Crystal & Symmetry & System & Theory & Remark & Result \\
\hline
IrSi & Pnma, No. 62 & interstitial N atom (N_i), N2 partial pressure of 1 bar, provided no compound precipitates & r2SCAN meta-GGA & not checked against measurements & common logarithm of the equilibrium N-to-host atom ratio in solid solution at 100 °C -28.9; common logarithm of the equilibrium N-to-host atom ratio in solid solution at 400 °C -18.2; common logarithm of the equilibrium N-to-host atom ratio in solid solution at 800 °C -13.3 \\
a-InGaZnO4 (cooling rate 3 K/ps) & - & Ga atom (bonded to 5 O; to 4 O without the defect; 2.66 Å from the defect) at interstitial H (charge -1; as a hydroxyl; nearest metals Zn at 2.5 Å, Zn at 2.6 Å, Ga at 2.7 Å, Zn at 2.8 Å and Ga at 3.2 Å) & HSE06 on r2SCAN geometries & such values missed their lab check; a learned potential made the glass; metals trap two of the electrons, and in HSE06 such forms are almost never as stable as charge +1; includes a lasting rearrangement of the glass & C_Q (e²qQ/h) of ⁷¹Ga -6.2 MHz \\
gaseous WO2Et2⁺ & - & doublet, rearranged, cation of: diethyldioxotungsten & ωB97X-D3(BJ) & - & W partial atomic charge (Hirshfeld) 0.84 e; Hirshfeld net atomic charge on each oxygen -0.27 e; Hirshfeld spin on W 0.19; Hirshfeld Nα − Nβ for each O atom 0.02 \\
SiBr3I/C49-TiSi2(021) (Si-terminated, a < c < b) & - & - & optB88-vdW//rev-vdW-DF2 & the same calculation in rev-vdW-DF2 missed its lab check & E_ads (negative if bound) -0.70 eV; formation energy relative to HBr(g), SiH4(g), HI(g) and H2(g) -3.69 eV \\
bare wurtzite ZnO(10-10) surface & - & surface O atom (bonded to 4 Zn; 1.0 Å below the surface's top heavy atom; one of 8 alike) & r2SCAN ΔSCF on r2SCAN+rVV10 geometries & - & EB(O 1s) (E_vac = 0, calibrated to one experimental line) 535.83 eV; ΔEB(O 1s) relative to the substrate line 0.37 eV; initial-state term of ΔEB(O 1s) relative to the substrate line 0.25 eV; final-state (screening) contribution to the O 1s binding energy shift from the substrate line 0.12 eV \\
Si(100)-(2×1):Cl with one Cl on each dimer atom & - & etch step (*Ge)2(*GeCl)SiCl → the surface without it + SiCl2(g) (SiCl2 leaving, with its neighbour's Cl; Ge in place of three of the site's Si neighbours), 1.18 nm^2 surface supercell & transition-state theory on RPBE//r2SCAN+rVV10 & r2SCAN+rVV10 missed its lab check on barriers; for the first to leave a perfect terrace; the products lie above the transition state & log10[k(25 °C)/s⁻¹] for crossing the barrier -42.8; log10[k(250 °C)/s⁻¹] for crossing the barrier -18.1; log10[k(600 °C)/s⁻¹] for crossing the barrier -5.0 \\
Si3Ge (P-4m2) with B on 4.17% of the Si sites (1.5×10²¹ cm⁻³) & - & ordered alloy, periodic array of neutral dopants, site beside 4 Si, at the undoped r2SCAN lattice, site symmetry -42m, no spin-orbit coupling & TASK on r2SCAN geometries & the same calculation in HSE06 missed its lab check; another form is close in energy, and other methods may prefer it & calculated band gap change of the undoped host at the same hole concentration in a jellium background 0.034 eV; optical effective mass of the undoped host with the same number of holes in a jellium background 0.345 m_e; bare plasma frequency ωp of the pristine host at equal hole density in a uniform neutralising background 2.45 eV \\
gas-phase bond fission of SiFClBr yielding SiClBr + F & - & - & r2SCAN-D4//ωB97X-D3(BJ) & not checked against measurements & bond dissociation energy at 0 K 4.88 eV \\
aqueous SiH3-Cl + H2O reaction (Si-Cl cleavage) & - & pure water, 3 explicit water molecules added, via the associative pathway & PBE0-D3(BJ)/SMD//B3LYP-D4 & this method missed its lab check; no saddle was found, so a constrained structure stands in for it & ΔG_TS1 relative to the sum of the isolated reactants (Si–O bond making, T = 25 °C) 20.3 kJ mol⁻¹ \\
OSG (SiCOH) with two methyl groups per three Si atoms (modeled as Si27C18O45H54) & - & reaction Si-O + HBr → Si-Br + H-O of one molecule with one Si-O bond, attack on Si bonded to 3 O and 1 C, cleaving one 1.63 Å bond to O that bridges 2 Si at 140°, site chosen for low TS energy & r2SCAN+rVV10 & the glass is a bond-switching model; rough, as the saddle's unstable mode wasn't resolved & zero-point correction to ETS, with the free gas and the empty glass as reference 0.13 eV \\
amorphous SiO2 with 4.1 OH per nm² & - & HfCl4 adsorbed on a full inhibitor layer of butanoic acid (bound by nPrCOOH + OH* → C4H7O2* + H2O; 3.4 per nm²), 1.45 nm² cell & transition-state theory on ωB97M-V//r2SCAN+rVV10 & not checked against measurements; one patch of a glass that a learned potential made; the slab has a lower form; with estimated vibrations & Arrhenius activation energy for molecular desorption (250 °C) 1.79 eV; log10 k_des (k_des in s⁻¹) for desorption of the intact molecule at 150 °C -3.4; log10 k_des (k_des in s⁻¹) for desorption of the intact molecule at 250 °C 0.7; log10 k_des (k_des in s⁻¹) for desorption of the intact molecule at 350 °C 3.5 \\
Li2AuIn & F-43m & - & GGA-PBEsol & not checked against measurements & ρ₀λ product (constant mean free path approximation) 9.69 ×10⁻¹⁶ Ω m² \\
Al & Fm-3m, No. 225 & suspended (100)-oriented film, 1.2 nm in thickness,, [001] transport, 6 ML slab, 300 K & RPBE on rescaled r2SCAN geometries & not checked against measurements & ballistic-limit G/W 23.0 G₀/nm; area-specific ballistic conductance G_bal/A 1.46 ×10¹⁵ S/m²; specific ballistic conductance (G/A) divided by its bulk value 0.957; fraction of bulk conductivity at the same constant scattering time 0.894 \\
gaseous V(NH2)2 & - & name: diamidovanadium & r2SCAN-D4//ωB97X-D3(BJ) & not checked against measurements & ionisation energy (vertical) 7.19 eV; adiabatic ionization energy (AIE) 6.73 eV; electron affinity at the fixed neutral geometry 0.13 eV \\
two-atom system of uncharged Sc and Cs in free space & - & lowest state found, head-on (180° c.m. scattering), c.m. energies & scalar-relativistic MP2 & not checked against measurements & turning-point distance for a collision energy of 1 eV 2.699 Å; turning-point distance for a collision energy of 3 eV 2.218 Å; turning-point distance for a collision energy of 10 eV 1.848 Å; turning-point distance for a collision energy of 30 eV 1.521 Å; turning-point distance for a collision energy of 100 eV 1.171 Å; turning-point distance for a collision energy of 300 eV 0.882 Å \\
fluorinated m-HfO2(-111), F areal density 18.3 × 10¹⁴ cm⁻² & - & reaction Hf* + 4 F* + 4 CH3OH(g) → Hf vacancy + Hf(OCH3)4(g) + 4 HF(g) at a top Hf atom (originally bonded to already come out onto the surface, 6.3 Å from its site, and has 6 F), rebuilt surface, 1.31 nm² simulation cell & r2SCAN+rVV10 & this method missed its lab check on which materials etch; the surface has many rebuilt forms, and lower ones may exist; the surface is metastable, as it has a lower form & overall reaction energy per atom removed 4.73 eV \\